rigid-ion Morse (force field) predicts that TiSiO$_{4}$ (F$\bar{4}$3m, No. 216) has a bulk modulus B$_{0}$ of 109 GPa.
r2SCAN meta-GGA gives InPt$_{4}$Sb (C2/m, No. 12) a D(E) averaged from about 0.2 eV below to about 0.2 eV above E$_{F}$ of 0.374 states/eV per atom.
DFT (PBEsol) predicts that Zn$_{2}$HgCdSe$_{3}$S (Pm, No. 6) has an arithmetic mean of the Voigt and Reuss shear moduli of 20.40 GPa, an E$_{Hill}$ of 54.80 GPa, a max. Γ phonon freq. (computed cell) of 259.6 cm^-1 and a ΔE$_{mix}$ vs. Pm CdHgZn$_{2}$S$_{4}$ and Pm CdHgZn$_{2}$Se$_{4}$ of 16.88 meV/atom.
DFT (PBE) gives the (110) 3C-SiC surface (F$\bar{4}$3m, No. 216) (12.4 Å film, hydrogen-capped) an E$_{vac}$ − E$_{CBM}$ of 3.25 eV.